Simulation summary

formula  symmetry  case  theory  heat of solution of B on C's site [eV]  heat of solution of B on C's site at saturation [eV]  change of volume by one atom of B on C's site [Å³]
Ti3VC4  Cmmm  dilute B solute  r²SCAN  0.61  1.31  2.0
hexagonal V₄GaC₃  P6₃/mmc  isolated B impurity  r²SCAN  0.18  0.85  1.2